DFT results

VASP (PBE) run on Ge in Si(001) exposed to As at Δμ_As = −0.1 eV finished: excess surface free energy per unit area = 0.423 J/m^2, clearing potential Δμ_clear = -0.875 eV, average surface stress = 1.64 N/m, distance from a phase boundary = 0.77 eV, segregation energy ΔE_seg = -0.0817 eV